Simulation summary

With BLYP, we obtain for $\mathrm{Ni_{Pt}}$ in orthorhombic HfPtSi [Pnma, No. 62] (1 in 8) (remark: doubtful: it includes the strain energy of another functional's geometry) an energy of substitution of 0.55 eV.